DFT results

O-terminated TiN(111) with 1 ML O on the sites of the next N layer and H on 1/3 of the O atoms, reaction Ru(tmm)(CO)3 → Ru(tmm)(CO)2* + CO (Ru(tmm)(CO)3 = tricarbonyl(trimethylenemethane)ruthenium) at a full inhibitor layer of 3-hexyne (bound by hexyne + H* → C6H11*; 3.1 per nm²), 1.62 nm² slab cell, gas phase at 10 Pa by transition-state theory on rev-vdW-DF2//r2SCAN+rVV10 (remark: not checked against measurements; from a constrained structure, not a true saddle; the final products' energy is unknown; with estimated vibrations) -> log10(r_net / s⁻¹) per site at 150 °C, competing reactions neglected -68.4, log10(r_net / s⁻¹) per site at 250 °C, competing reactions neglected -55.4, log10(r_net / s⁻¹) per site at 350 °C, competing reactions neglected -46.5
amorphous SiO2 with 4.1 OH per nm², reaction AlHMe2 → AlC2H6* + H* (AlHMe2 = hydridodimethylaluminium), 1.45 nm² cell, gas at 10 Pa by transition-state theory on ωB97M-V//r2SCAN+rVV10 (remark: r2SCAN+rVV10 missed its lab check on sticking probabilities; one patch of a glass that a learned potential made; the slab has a lower form; with estimated vibrations) -> log10(r_net / s⁻¹) per site at 150 °C, competing reactions neglected -0.2, log10(r_net / s⁻¹) per site at 250 °C, competing reactions neglected -0.1, log10(r_net / s⁻¹) per site at 350 °C, competing reactions neglected -0.3, log10(r_net / s⁻¹) per site at 450 °C, competing reactions neglected -0.5
bare C54-TiSi2(001), reaction HfCp(OMe)3 → C8H13HfO3* + H* (by C-H scission; HfCp(OMe)3 = (cyclopentadienyl)trimethoxohafnium), 1.57 nm² cell, gas at 10 Pa by transition-state theory on optB88-vdW//r2SCAN+rVV10 (remark: r2SCAN+rVV10 missed its lab check on sticking probabilities; assumes that the H is carried off; other bonds change too; the slab has a lower form) -> log10(r_net / s⁻¹) per site at 150 °C, competing reactions neglected 3.3, log10(r_net / s⁻¹) per site at 250 °C, competing reactions neglected 4.1, log10(r_net / s⁻¹) per site at 350 °C, competing reactions neglected 4.1, log10(r_net / s⁻¹) per site at 450 °C, competing reactions neglected 4.0
model native oxide of W: a-WO3, 4.1 OH nm⁻², reaction Mo(MeCp)(CO)2(NO) → Mo(CO)2(NO)* + MeCp* (Mo(MeCp)(CO)2(NO) = dicarbonyl(methylcyclopentadienyl)(nitrosyl)molybdenum), 1.46 nm² slab cell, gas phase at 10 Pa by transition-state theory on rev-vdW-DF2//r2SCAN+rVV10 (remark: this method missed its lab check on sticking probabilities; from a constrained structure, not a true saddle; one patch of a glass that a learned potential made; the product can fall back, so it assumes a further step that takes 1 s; with estimated vibrations) -> log10(r_net / s⁻¹) per site at 150 °C, competing reactions neglected -19.8, log10(r_net / s⁻¹) per site at 250 °C, competing reactions neglected -18.8, log10(r_net / s⁻¹) per site at 350 °C, competing reactions neglected -18.1, log10(r_net / s⁻¹) per site at 450 °C, competing reactions neglected -17.6
bare Cu(111), reaction Ru(EtCp)2 → Ru(EtCp)* + EtCp* (Ru(EtCp)2 = bis(ethylcyclopentadienyl)ruthenium) at a full inhibitor layer of imidazole (bound by imidazole → C3H3N2* + ½ H2; 6.1 per nm²), 1.48 nm² cell, gas at 10 Pa by transition-state theory on r2SCAN+rVV10 (remark: not checked against measurements; a surface atom is drawn up, over an unknown barrier; from a constrained structure, not a true saddle; the final products' energy is unknown; with estimated vibrations) -> log10(r_net / s⁻¹) per site at 150 °C, competing reactions neglected -48.8, log10(r_net / s⁻¹) per site at 250 °C, competing reactions neglected -39.6, log10(r_net / s⁻¹) per site at 350 °C, competing reactions neglected -33.3
pristine W(110), reaction [C6H6N]* + Si(OH)(OtBu)3 → OH* + [C6H6N]Si(OtBu)3* (Si(OH)(OtBu)3 = tris(tert-butoxy)(hydroxy)silane) at a full inhibitor layer of aniline (bound by aniline → C6H6N* + ½ H2; 2.7 per nm²), 1.48 nm² slab cell, gas phase at 10 Pa by transition-state theory on r2SCAN+rVV10 (remark: not checked against measurements; an unconfirmed saddle; the product can fall back, so it assumes a further step that takes 1 s; with estimated vibrations) -> log10(r_net / s⁻¹) per site at 150 °C, competing reactions neglected -8.2, log10(r_net / s⁻¹) per site at 250 °C, competing reactions neglected -9.4, log10(r_net / s⁻¹) per site at 350 °C, competing reactions neglected -10.6
wurtzite-type CoO(0001) surface with a bridging OH coverage of 5.7 nm⁻² (model of the native oxide of Co), reaction O-H* + MoO2Cl2 → O-MoO2Cl* + HCl at a full inhibitor layer of acetylacetone (enol) (bound by Hacac + OH* → C5H7O2* + H2O; 2.8 per nm²), 1.40 nm² slab cell, gas phase at 10 Pa by transition-state theory on HSE06-D3(BJ)//r2SCAN+rVV10 (remark: not checked against measurements; from a constrained structure, not a true saddle; its electronic state is in doubt; the top may be a constrained point on the way into the layer; the true top may be higher; with estimated vibrations) -> log10(r_net / s⁻¹) per site at 250 °C, competing reactions neglected -9.7, log10(r_net / s⁻¹) per site at 400 °C, competing reactions neglected -4.6
amorphous HfO2 with 6.7 OH/nm², reaction O-H* + ZrCp(NMe2)3 → O-Zr(C5H5)(NMe2)2* + HNMe2 (ZrCp(NMe2)3 = (cyclopentadienyl)tris(dimethylamido)zirconium) at a full inhibitor layer of (dimethylamino)trimethylsilane (bound by SiMe3(NMe2) + H* → SiC3H9* + C2H7N; 2.5 per nm²), less one molecule per cell,, 1.19 nm² slab cell, gas phase at 10 Pa by transition-state theory on r2SCAN+rVV10 (remark: not checked against measurements; a higher saddle may lie on the way; an unconfirmed saddle; one patch of a glass that a learned potential made; the separated products may be too high; with estimated vibrations) -> log10(r_net / s⁻¹) per site at 150 °C, competing reactions neglected -0.5, log10(r_net / s⁻¹) per site at 250 °C, competing reactions neglected -1.5, log10(r_net / s⁻¹) per site at 350 °C, competing reactions neglected -2.2
pristine Ru(0001), reaction Ru(tmm)(CO)3 → Ru(tmm)(CO)2* + CO* (Ru(tmm)(CO)3 = tricarbonyl(trimethylenemethane)ruthenium) at a full inhibitor layer of butyltrihydroxysilane (bound by Si(nBu)(OH)3 → SiC4H11O3* + ½ H2; 5.1 per nm²), 1.57 nm² slab cell, gas phase at 10 Pa by transition-state theory on optB88-vdW//r2SCAN+rVV10 (remark: not checked against measurements; a structure isn't fully relaxed; from a constrained structure, not a true saddle; the final products' energy is unknown; the inhibitors move aside, over an unknown barrier; with estimated vibrations) -> log10(r_net / s⁻¹) per site at 150 °C, competing reactions neglected -65.1, log10(r_net / s⁻¹) per site at 250 °C, competing reactions neglected -52.9, log10(r_net / s⁻¹) per site at 350 °C, competing reactions neglected -44.6
pristine Co(0001), reaction [C4H7O]* + Hf(NMe2)4 → NMe2* + [C4H7O]Hf(NMe2)3* (Hf(NMe2)4 = tetrakis(dimethylamido)hafnium) at a full inhibitor layer of butanal (bound by butanal → C4H7O* + ½ H2; 6.1 per nm²), less one molecule per cell,, 1.47 nm² slab cell, gas phase at 10 Pa by transition-state theory on r2SCAN+rVV10 (remark: not checked against measurements; from a constrained structure, not a true saddle; the final products' energy is unknown; the reference layer relaxed to a lower form; with estimated vibrations) -> log10(r_net / s⁻¹) per site at 150 °C, competing reactions neglected -45.7, log10(r_net / s⁻¹) per site at 250 °C, competing reactions neglected -38.0, log10(r_net / s⁻¹) per site at 350 °C, competing reactions neglected -32.7
disordered RuO2 layer on Ru(0001), with 3.8 OH per nm² (a model of ruthenium's native oxide), reaction Ru(EtCp)2 → C14H17Ru* + H* (by C-H scission; Ru(EtCp)2 = bis(ethylcyclopentadienyl)ruthenium) at a full inhibitor layer of butylphosphonic acid (bound by BuPO3H2 + OH* → PC4H10O3* + H2O; 3.8 per nm²), less one molecule per cell,, 1.57 nm² slab cell, gas phase at 10 Pa by transition-state theory on optB88-vdW//r2SCAN+rVV10 (remark: not checked against measurements; a higher saddle may lie on the way; an unconfirmed saddle; its electronic state is in doubt; one patch of a glass that a learned potential made; the product can fall back, so it assumes a further step that takes 1 s; the reference layer relaxed to a lower form; with estimated vibrations) -> log10(r_net / s⁻¹) per site at 150 °C, competing reactions neglected -24.3, log10(r_net / s⁻¹) per site at 250 °C, competing reactions neglected -22.3, log10(r_net / s⁻¹) per site at 350 °C, competing reactions neglected -21.1
amorphous Al2O3 with 7.2 OH/nm², reaction O-[C10H23Si]* + MoO2Cl2 → O-MoOCl2(O[C10H23Si])* at a full inhibitor layer of (dimethylamino)dimethyl(octyl)silane (bound by SiMe2(nOct)(NMe2) + H* → SiC10H23* + C2H7N; 2.7 per nm²), 1.11 nm² slab cell, gas phase at 10 Pa by transition-state theory on HSE06-D3(BJ)//r2SCAN+rVV10 (remark: not checked against measurements; an unconfirmed saddle; one patch of a glass that a learned potential made; the product can fall back, so it assumes a further step that takes 1 s; the slab has a lower form; with estimated vibrations) -> log10(r_net / s⁻¹) per site at 250 °C, competing reactions neglected -8.1, log10(r_net / s⁻¹) per site at 400 °C, competing reactions neglected -7.3, log10(r_net / s⁻¹) per site at 550 °C, competing reactions neglected -8.6
Si0.5Ge0.5(100)-2×1 surface with one hydrogen atom bonded to each end of every dimer, reaction Ge-H* + HfCp(NMe2)3 → Ge-Hf(C5H5)(NMe2)2* + HNMe2 (HfCp(NMe2)3 = (cyclopentadienyl)tris(dimethylamido)hafnium), 1.22 nm² slab cell, gas phase at 10 Pa by transition-state theory on optB88-vdW//r2SCAN+rVV10 (remark: r2SCAN+rVV10 missed its lab check on sticking probabilities; one random arrangement of the alloy) -> log10(r_net / s⁻¹) per site at 150 °C, competing reactions neglected 3.5, log10(r_net / s⁻¹) per site at 250 °C, competing reactions neglected 2.4, log10(r_net / s⁻¹) per site at 350 °C, competing reactions neglected 1.6, log10(r_net / s⁻¹) per site at 450 °C, competing reactions neglected 1.1
bare (100) face of TiC, reaction [C4H9S]* + Ru(tmm)(CO)3 → [C4H9S]Ru(tmm)(CO)2* + CO (Ru(tmm)(CO)3 = tricarbonyl(trimethylenemethane)ruthenium) at a full inhibitor layer of butanethiol (bound by BuSH → C4H9S* + H*; 2.5 per nm²), less one molecule per cell,, 1.21 nm² slab cell, gas phase at 10 Pa by transition-state theory on rev-vdW-DF2//r2SCAN+rVV10 (remark: not checked against measurements; with estimated vibrations) -> log10(r_net / s⁻¹) per site at 150 °C, competing reactions neglected -9.4, log10(r_net / s⁻¹) per site at 250 °C, competing reactions neglected -7.5, log10(r_net / s⁻¹) per site at 350 °C, competing reactions neglected -6.6
NiSi(010) without adsorbates, in the Pnma convention that takes b as the shortest axis, reaction Ru(EtCp)2 → C14H17Ru* + H* (by C-H scission; Ru(EtCp)2 = bis(ethylcyclopentadienyl)ruthenium) at a full inhibitor layer of aniline (bound by aniline → C6H6N* + H*; 2.7 per nm²), 1.13 nm² slab cell, gas phase at 10 Pa by transition-state theory on r2SCAN+rVV10 (remark: not checked against measurements; from a constrained structure, not a true saddle; the slab has a lower form; the top may be a constrained point on the way into the layer; with estimated vibrations) -> log10(r_net / s⁻¹) per site at 150 °C, competing reactions neglected -10.0, log10(r_net / s⁻¹) per site at 250 °C, competing reactions neglected -8.3, log10(r_net / s⁻¹) per site at 350 °C, competing reactions neglected -7.2
Si(100)-(2×1), with one H on each dimer atom, reaction Mo(NtBu)2(NMe2)2 → MoC12H30N4(H)* (in which the surface's Si-H bond parts, with what it took from the surface in brackets; Mo(NtBu)2(NMe2)2 = bis(tert-butylimido)bis(dimethylamido)molybdenum), 2.36 nm² cell, gas at 10 Pa by transition-state theory on rev-vdW-DF2//r2SCAN+rVV10 (remark: this method missed its lab check on sticking probabilities; from a constrained structure, not a true saddle; other bonds change too; the product can fall back, so it assumes a further step that takes 1 s; with estimated vibrations) -> log10(r_net / s⁻¹) per site at 150 °C, competing reactions neglected -11.5, log10(r_net / s⁻¹) per site at 250 °C, competing reactions neglected -12.3, log10(r_net / s⁻¹) per site at 350 °C, competing reactions neglected -12.8, log10(r_net / s⁻¹) per site at 450 °C, competing reactions neglected -13.1
amorphous Si3N4 with 4.3 NH2 and 4.3 NH per nm², reaction Ru(tmm)(CO)3 → Ru(tmm)(CO)2* + CO (Ru(tmm)(CO)3 = tricarbonyl(trimethylenemethane)ruthenium) at a full inhibitor layer of pinacolborane (bound by HBpin + H* → BC6H12O2* + H2; 1.7 per nm²), less one molecule per cell,, 1.16 nm² cell, gas at 10 Pa by transition-state theory on r2SCAN+rVV10 (remark: not checked against measurements; an unconfirmed saddle; its edge-sharing tetrahedra may be unusually reactive; one patch of a glass that a learned potential made; the slab has a lower form; with estimated vibrations) -> log10(r_net / s⁻¹) per site at 150 °C, competing reactions neglected -11.7, log10(r_net / s⁻¹) per site at 250 °C, competing reactions neglected -9.5, log10(r_net / s⁻¹) per site at 350 °C, competing reactions neglected -7.9
pristine Mo(110), reaction MoO2Cl2 → MoOCl2* + O* at a full inhibitor layer of pinacolborane (bound by HBpin → BC6H12O2* + ½ H2; 2.6 per nm²), 1.54 nm² slab cell, gas phase at 10 Pa by transition-state theory on rev-vdW-DF2//r2SCAN+rVV10 (remark: not checked against measurements; from a constrained structure, not a true saddle; its electronic state is in doubt; other bonds change too; the adsorbed precursor is ionized, so this holds only at about one per cell; the top may be a constrained point on the way into the layer; with estimated vibrations) -> log10(r_net / s⁻¹) per site at 250 °C, competing reactions neglected -10.3, log10(r_net / s⁻¹) per site at 400 °C, competing reactions neglected -8.2, log10(r_net / s⁻¹) per site at 550 °C, competing reactions neglected -6.8
pristine Ir(111), reaction HfCl4 → HfCl3* + Cl* at a full inhibitor layer of butanethiol (bound by BuSH → C4H9S* + ½ H2; 5.7 per nm²), less one molecule per cell,, 1.59 nm² slab cell, gas phase at 10 Pa by transition-state theory on optB88-vdW//r2SCAN+rVV10 (remark: not checked against measurements; the product can fall back, so it assumes a further step that takes 1 s; with estimated vibrations) -> log10(r_net / s⁻¹) per site at 150 °C, competing reactions neglected -8.9, log10(r_net / s⁻¹) per site at 250 °C, competing reactions neglected -9.6, log10(r_net / s⁻¹) per site at 350 °C, competing reactions neglected -10.1
clean c-TaN(100), distorted, reaction Hf(NO3)4 → HfN2O7* + NO2* + NO3* (in which further bonds part too), 1.54 nm² slab cell, gas phase at 10 Pa by transition-state theory on r2SCAN+rVV10 (remark: this method missed its lab check on sticking probabilities; a lower, reacted state exists; a structure isn't fully relaxed; an upper limit; its electronic state is in doubt; no saddle was found; other bonds change too; the ideal slab's distortion is peculiar to this cell) -> log10(r_net / s⁻¹) per site at 150 °C, competing reactions neglected 4.1, log10(r_net / s⁻¹) per site at 250 °C, competing reactions neglected 4.0, log10(r_net / s⁻¹) per site at 350 °C, competing reactions neglected 4.0, log10(r_net / s⁻¹) per site at 450 °C, competing reactions neglected 4.0
amorphous Si2N2O with 1.7 NH2, 3.4 OH and 3.4 NH per nm², reaction O-H* + Ru(dmbd)(CO)3 → O-Ru(CO)3(dmbd·H)* (Ru(dmbd)(CO)3 = tricarbonyl(2,3-dimethylbutadiene)ruthenium), 1.18 nm² cell, gas at 10 Pa by transition-state theory on rev-vdW-DF2//r2SCAN+rVV10 (remark: this method missed its lab check on sticking probabilities; its edge-sharing tetrahedra may be unusually reactive; one patch of a glass that a learned potential made; the product can fall back, so it assumes a further step that takes 1 s; the slab has a lower form; with estimated vibrations) -> log10(r_net / s⁻¹) per site at 150 °C, competing reactions neglected -19.0, log10(r_net / s⁻¹) per site at 250 °C, competing reactions neglected -15.7, log10(r_net / s⁻¹) per site at 350 °C, competing reactions neglected -13.7, log10(r_net / s⁻¹) per site at 450 °C, competing reactions neglected -13.5